Simulation summary

## Hg₂Cd₂MgTe₅ in Imm2, #44
PBEsol results
volume: 34.1 Å³/atom